Calculations on CH3C(N)NC(CH2)CH2O on the (111) surface of copper with optB88-vdW//rev-vdW-DF2 (remark: the same calculation in rev-vdW-DF2 missed its lab check) yield a formation energy referenced to gas-phase CH4, H2O, NH3 and H2 of 6.69 eV.

Calculations on HCOO on Ru(0001) in the presence of preadsorbed Cp (1.9 × 10¹⁴ cm⁻²) (1.59 nm² cell) with rev-vdW-DF2 (remark: this method missed its lab check on clean surfaces) yield a formation energy relative to H2O(g), CH4(g) and H2(g) of 0.44 eV.